Calculated properties

## Sr3HfFe2O9 (P-3m1)
PBEsol+DMFT results
largest screened d-shell local moment in the paramagnetic phase: 3.796 μ_B
max. d-shell μ_inst: 3.953 μ_B

## MoSn4S10 (C2/m), two-dimensional crystal, N = 2 layers
PBEsol+DMFT results
largest screened d-shell local moment in the paramagnetic phase: 1.393 μ_B
max. d-shell μ_inst: 2.154 μ_B